Crystal; Case; Functional; Outer atoms move out from slab middle (Pd) [Å]; Outer atoms move out from slab middle (Fe) [Å]
L10 FePd; (101)-oriented surface, outermost layer FePd, subsurface FePd; r²SCAN; 0.01; -0.12